r²SCAN+rVV10 gives CH6N8O5 (No. 11) a Bader volume averaged over C sites of 4.4 Å³, a Bader volume averaged over H sites of 2.3 Å³, a Bader volume averaged over O sites of 15.9 Å³ and a Bader volume averaged over N sites of 11.5 Å³.
r2SCAN predicts that La5Ir6In11 (No. 65) has a DOS at the Fermi level (SOC included) of 0.44 per eV per atom.
r2SCAN predicts that SrTc2O8 (No. 148) has a ΔE(VB1–VB2) of 0.00 eV.
r2SCAN predicts that Fe5RhPt4 (No. 47) has a modulus of rigidity (G) of 97.7 GPa, a tensile modulus of 255 GPa, a Poisson coefficient of 0.30, a calculated density of 14 g/cm^3, an incompressibility K of 216 GPa and a universal anisotropic index of 0.74.
r2SCAN gives La2RhAuCd4 (No. 38) an average partial charge on lanthanum by Bader partitioning of 1.44 e, an average partial charge on rhodium by Bader partitioning of -1.00 e, an average partial charge on gold by Bader partitioning of -1.15 e and an average partial charge on cadmium by Bader partitioning of -0.18 e.
r2SCAN gives InTiNbO6 (No. 163) an atomic volume of 11.6 Å³/atom.
r2SCAN predicts that Hf3Rh2CuZn3 (P-62m) has a partial DOS of Hf 5d states at E_F per eV and Hf atom of 0.83, a partial DOS of Rh 4d states at E_F per eV and Rh atom of 0.25, a partial DOS of Cu 3d states at E_F per eV and Cu atom of 0.073 and a partial DOS of Zn 3d states at E_F per eV and Zn atom of 0.011.
r²SCAN+rVV10 predicts that BaPd2Bi2 (P4/nmm) has a partial DOS of Ba 5d states at E_F per eV and Ba atom of 0.50, a partial DOS of Pd 4d states at E_F per eV and Pd atom of 0.34, a partial DOS of Bi 6s states at E_F per eV and Bi atom of 0.045 and a partial DOS of Bi 6p states at E_F per eV and Bi atom of 0.61.
r²SCAN+rVV10 gives Ag4SnSe4 (No. 63) an average partial charge on silver by Bader partitioning of 0.34 e, an average partial charge on tin by Bader partitioning of 1.26 e and an average partial charge on selenium by Bader partitioning of -0.65 e.
r2SCAN predicts that MgNiSi3 (No. 65) has an average partial charge on magnesium by Bader partitioning of 1.66 e, an average partial charge on nickel by Bader partitioning of -1.15 e and an average partial charge on silicon by Bader partitioning of -0.17 e.
r²SCAN+U+rVV10 predicts that FeTa2F12 (P-1) has a magnetic moment per atom of 0.27 μ_B/atom.
r²SCAN+U gives NaBa3MoO6 (No. 15) a mean Mo spin moment together with the spin it induces in its surroundings of 1 μ_B.
r²SCAN+rVV10 predicts that BaCaTe2 (Pmmn) has an E_hull of 39 meV/atom, a cohesive energy per atom of 4.34 eV per atom, a calculated density of 4.78 g/cm^3 and a formation energy per atom including spin-orbit coupling of -1.974 eV per atom.
r²SCAN+rVV10 gives K3AcBr6 (No. 14) an E_hull of 58 meV/atom, a cohesive energy per atom of 3.65 eV per atom, a calculated density of 3.66 g/cm^3 and a formation energy per atom including spin-orbit coupling of -2.098 eV per atom.
r2SCAN gives U2Ta3Ge4 (No. 62) an atomic volume of 18.9 Å³/atom.
r²SCAN+U predicts that BaMn2Ti2O7 (No. 44) has an E(VB) − E(VB−1) in the spin channel of the valence-band maximum of 0.46 eV.